{"compound": "AlNbO4 (aluminum niobate)", "space_group": "P21/c, #14", "method": "MACE-MPA-0 (machine-learned potential)", "shear modulus (Hill average) [GPa]": 97.79, "Young's modulus (Hill average) [GPa]": 259.5, "Poisson's ratio (Hill average)": 0.327, "longitudinal speed of sound in a polycrystal [km/s]": 8.496, "transverse speed of sound in a polycrystal [km/s]": 4.308, "elastic Debye temperature [K]": 675.0}
{"compound": "Co4Fe2AlGe", "space_group": "P4/nmm", "method": "PET-OMat-S (machine-learned potential)", "shear modulus (Hill average) [GPa]": 81.86, "Young's modulus (Hill average) [GPa]": 214.5, "elastic constant C11 [GPa]": 327.2, "elastic constant C12 [GPa]": 80.18, "elastic constant C13 [GPa]": 158.3, "elastic constant C33 [GPa]": 248.2}
{"compound": "Mo3C2P", "space_group": "R32", "method": "PET-OMat-S (machine-learned potential)", "shear modulus (Hill average) [GPa]": 145.7, "Young's modulus (Hill average) [GPa]": 373.0, "elastic constant C11 [GPa]": 421.5, "elastic constant C12 [GPa]": 171.7, "elastic constant C13 [GPa]": 201.4, "elastic constant C33 [GPa]": 595.5}
{"compound": "ScGaAl2N4", "space_group": "Pm", "method": "PET-MAD-S 1.6 (machine-learned potential)", "shear modulus (Hill average) [GPa]": 88.73, "Young's modulus (Hill average) [GPa]": 229.0}
{"compound": "rock-salt SnSe", "space_group": "Fm-3m", "method": "DFT-PBEsol", "shear modulus (Hill average) [GPa]": 32.75, "Young's modulus (Hill average) [GPa]": 82.38, "elastic constant C11 [GPa]": 149.4, "elastic constant C12 [GPa]": 10.26, "elastic constant C44 [GPa]": 18.72, "longitudinal speed of sound in a polycrystal [km/s]": 3.999, "observed": "SnSe (Pnma): Young's modulus 26.4 GPa (ultrasonic pulse echo); SnSe (α, Pnma): shear modulus 16 GPa, longitudinal speed of sound 2.717 km/s"}
{"compound": "AlAs (aluminum arsenide)", "method": "DFT (r2SCAN)", "shear modulus (Hill average) [GPa]": 44.59, "Young's modulus (Hill average) [GPa]": 112.0, "energy relative to the Pa-3 structure [meV/atom]": -179.5, "Poisson's ratio (Hill average)": 0.256, "Vickers hardness (empirical estimate) [GPa]": 6.733, "observed": "shear modulus 42.4 GPa, Young's modulus 116 GPa, Poisson's ratio 0.3 (zincblende), Vickers hardness 5 GPa (zincblende)"}
{"compound": "Zr4Nb2C3N3", "space_group": "P3m1, #156", "method": "PET-OMat-S (machine-learned potential)", "shear modulus (Hill average) [GPa]": 149.7, "Young's modulus (Hill average) [GPa]": 373.0, "energy relative to the P-3m1 order with 33% unlike pairs [meV/atom]": 1.564}
{"compound": "SrCaHf2O6", "space_group": "Amm2, #38", "method": "SevenNet-0 (machine-learned potential)", "shear modulus (Hill average) [GPa]": 65.08, "Young's modulus (Hill average) [GPa]": 166.7, "Poisson's ratio (Hill average)": 0.281, "longitudinal speed of sound in a polycrystal [km/s]": 5.416, "transverse speed of sound in a polycrystal [km/s]": 2.989, "elastic Debye temperature [K]": 419.2}